compound & system & method & mean chromium–carboxyl oxygen bond length [Å] & average Cr–OH bond length [Å] & average Cr–O distance to the coordinated water molecules [Å] & number of H-bonds donated to outer-shell waters & n$_{HB}$ accepted from outer-shell waters \\
\hline
aqueous-phase [Cr(C$_2$H$_3$O$_2$)(OH)(H$_2$O)$_4$]+ & octahedral, quartet, ligand bound by 1 carboxyl O; ligand, in any protonation state: acetate & B3LYP-D4/C-PCM with 12 explicit outer waters & 1.981 & 1.928 & 2.028 & 7 & 4 \\